| formula | space group | theory | Fe-site V_zz [×10²¹ V/m²] | iron electric field gradient (EFG) asymmetry parameter |
|---|---|---|---|---|
| V₃FeO₈ | P1̄ | r²SCAN+U | -2.60 | 0.75 |